{"formula": "(0001)-oriented Ag1 Pd3 surface", "sg": "P63/mmc", "case": "4.6 Å film", "xc": "r2SCAN", "surface energy γ [J m-2]": 1.33}
{"formula": "Ag3 Zr4", "sg": "I4/mmm", "xc": "PBEsol", "remark": "without LO-TO splitting", "highest-frequency Γ mode without LO–TO splitting [1/cm]": 213}
{"formula": "(010)-oriented Ba1 Cu1 Se3 Y1 surface", "sg": "P21/m", "case": "8.2 Å film", "xc": "MS-PBEl", "calculated minimum direct energy gap [eV]": 1.881}
{"formula": "Bi1 Sb1 Se1 Te2", "sg": "R-3m", "case": "2D slab, 3 layers", "xc": "HSE06+D3(BJ)", "calculated band gap [eV]": 0.71}
{"formula": "(100)-oriented ordered In0.8Ga0.2As surface", "sg": "I-4m2", "case": "8.5 Å film", "xc": "r2SCAN", "surface energy γ [J m-2]": 0.58}
{"formula": "(100)-oriented B1 Nb1 W1 surface", "sg": "Cmcm", "case": "9.7 Å film", "xc": "r2SCAN", "surface energy γ [J m-2]": 4.13}
{"formula": "Y2ScAlN4", "sg": "I-4", "xc": "rSCAN", "remark": "doubtful: it includes the strain energy of another functional's geometry", "formation energy [eV atom⁻¹]": -1.65}
{"formula": "Al4 C1 S4", "sg": "Cmc21", "xc": "r2SCAN", "calculated band gap [eV]": 2.99}
{"formula": "Cs1 Gd1 Mn1 Se3", "sg": "Cmcm", "case": "neutral Se vacancy (next to 1 Mn), 36-atom cell", "xc": "PBEsol", "remark": "not the ground state", "total magnetic moment per cell [Bohr magnetons]": 70, "largest single-site spin moment (m_max) [Bohr magnetons]": 6.990}
{"formula": "(110)-oriented ordered Ta0.625Nb0.375 surface", "sg": "P4/mmm", "case": "11.6 Å film", "xc": "HSE06", "remark": "doubtful: it includes the strain energy of another functional's geometry", "surface energy γ [J m-2]": 2.47}
{"formula": "Fe6 Ga6 Mn1", "sg": "Immm", "xc": "r2SCAN", "lattice parameter a [Å]": 4.951, "unit cell dimension b [Å]": 8.417, "lattice constant c [Å]": 8.554}
{"formula": "RbSrSb", "sg": "P4/nmm", "case": "(100) surface, 5.6 Å film", "xc": "HSEsol", "conduction band minimum below the vacuum level [eV]": 1.54}
{"formula": "Cu3 S4 Ti1", "sg": "P-43m", "case": "Cl-on-S substitution, 1 in 16", "xc": "LDA", "remark": "doubtful: it includes the strain energy of another functional's geometry", "substitutional energy [eV]": -0.73}
{"formula": "(010)-oriented Br2 Cl1 In1 Sr1 surface", "sg": "P21/m", "case": "9.4 Å film", "xc": "PBEsol", "surface energy γ [J m-2]": 0.20}
{"formula": "Cd5 Hg1 Se3 Te3", "sg": "P3m1", "case": "I-on-Se substitution (site 1 of 3), 1 in 9", "xc": "PBEsol", "substitutional energy [eV]": 0.56}
{"formula": "VOBr2", "sg": "Immm", "xc": "HISS", "magnetization M [μB/atom]": 0.25}